Calculated properties

Within PET-OMat-S (machine-learned potential), Bi3Pu4Sb in Pm-3m is found to have an energy of formation of -0.47 eV per atom.

InNi2Te in Pbcm was studied in optPBE-vdW, where its density of states within about 0.4 eV of the Fermi level equals 0.588 states/eV per atom.

Experimentally, bulk PbO2 (β, P42/mnm) has an optical gap of 1.7 eV. The (110) surface of pyrite-type PbO2 in Pa-3 (7.6 Å thick film) was studied in HSE, where its calculated band gap equals 0.93 eV.

A film, in (001) orientation, of PdNb8 (roughly 14 Å in thickness, a {110} face of the cubic parent, outermost niobium substituted with tantalum) was studied in HISS+SOC, where its work function equals 4.98 eV.